Calculated properties

Crystal; Symmetry; Case; Functional; Cell volume per atom [Å^3/atom]
NaLiTaNbO₆; R3, #146; -; GGA-PBEsol; 11.3
beta-indium(II) selenide; -; +0.5% biaxial strain in the (0001) plane; MACE-MPA-0+D3(BJ) (machine-learned potential); 30.6
tungsten triselenide; P4/nmm, #129; -; PBE+D3(BJ); 32.9
Mg₅Zn₃Se₆Te₂; P1, #1; P1 order with 50% unlike pairs; LDA; 25.5